Calculated properties

interstitial Cu at the Σ13 (510)[001] symmetric tilt grain boundary in rock-salt TiN, most stable site, one solute atom per 0.91 nm² by r2SCAN → shortest Cu–N interatomic distance involving the solute 1.98 Å, shortest Cu–Ti interatomic distance involving the solute 2.63 Å, Bader charge on the Cu solute atom -0.29 e, atomic volume of the Cu solute (Voronoi) 20.3 Å^3